compound & symmetry & method & calculated minimum vertical band gap [eV] & hole conductivity effective mass (directional harmonic mean) [m_0] \\
\hline
CuPbSeF & P4/nmm, tetragonal & DFT-HSE06 & 2.015 & 0.821 \\